Computed values

orthorhombic Th₅Al₆ (space group No. 65)
functional: r²SCAN
ρ: 7.63 g/cc
decomposition energy ΔEd (compound minus competing phases): 16 meV/atom
E_coh per atom: 5.06 eV atom⁻¹
density of states at the Fermi level: 0.54 per eV per atom